First-principles data

Calculations on SnGeSe2 [R3m, no. 160] (elements: metals) with HSE06+D3 yield an energy of the cheapest swap of two unlike atoms of 0.06 eV.